Simulation summary

[r²SCAN+rVV10] C16H14ClNO4 [No. 2]: E_hull = 256 meV/atom, crystal binding energy relative to isolated atoms = 5.06 eV per atom, density = 1.53 g/cm3
[r²SCAN+rVV10] AuAt [C2/m]: m*e (∥ layers) = 0.31 m_e, electron density-of-states effective mass = 0.33 m_e, conduction band effective density of states Nc at 300 K = 4.7e+18 cm⁻³, splitting between the lowest and second-lowest conduction bands = 0.51 eV, hole eff. mass = 0.37 m_e, in-plane mh* = 0.33 m_e